## SnCd₄STe₂Se₂ in C2/m, no. 12
DFT (PBEsol) results
electronic density of states near the Fermi level (within about 0.4 eV): 0.158 states/eV per atom

## Pt₄MoHfSi₆ in Pm, no. 6, V_Si⁰ (next to 2 Hf, 4 Pt and 2 Si), 24-atom supercell
DFT (PBEsol) results
electronic density of states near the Fermi level (within about 0.4 eV): 0.308 states/eV per atom

## Ti2PtPdIn2 in P-6m2
r2SCAN meta-GGA results
electronic density of states near the Fermi level (within about 0.4 eV): 0.698 states/eV per atom

## Sn₂ZnMgAs₄ in I-4, no. 82, In_Sn (site 1 of 2), substituted fraction x = 1/10
r2SCAN meta-GGA results
a-axis lattice constant: 5.958 Å
lattice parameter c: 11.91 Å
mean distance between the dopant and its 4 nearest neighbours: 2.628 Å
relative change in volume per atom: -0.079 %

## Al₄PdSi(110) surface in I4₁/amd, no. 141, d_slab = 10.5 Å
TM results
work function φ: 4.4 eV

## HfP₂O₆ClF in P3m1, no. 156
DFT-LDA results
remark: doubtful: it includes the strain energy of another functional's geometry
mixing energy relative to HfP₂O₆F₂ and HfP₂O₆Cl₂ in the P-3m1 structure: -2.540 meV per atom

## InPdCa₄(010) surface in C2/c, no. 15, d_slab = 13.8 Å
r2SCAN meta-GGA results
electronic density of states near the Fermi level (within about 0.2 eV): 0.640 states/eV per atom

## H₄MnO₂Cl₂ in C2/m, no. 12, Se_Cl, substituted fraction x = 1/8
r2SCAN meta-GGA results
remark: not the ground state
a-axis lattice constant: 7.365 Å
b: 8.684 Å
lattice parameter c: 3.676 Å
mean distance between the dopant and its 2 nearest neighbours: 2.244 Å
relative change in volume per atom: 0.008 %

## Cu₂TiZrSi₄ in P4mm, no. 99, V_Zr⁰, 32-atom supercell
BLYP results
electronic density of states near the Fermi level (within about 0.4 eV): 0.423 states/eV per atom

## Zn₅Ag₄Hf in P4/mmm, no. 123
DFT (PBEsol) results
calculated band gap: 0.0 eV

## Cu2InSi in P21/m
r2SCAN meta-GGA results
atomic volume: 16 Å3/atom

## NiMnCaP₂(100) surface in I-4m2, no. 119, d_slab = 5.7 Å
DFT-LDA results
magnetic moment: 0.2 μB per atom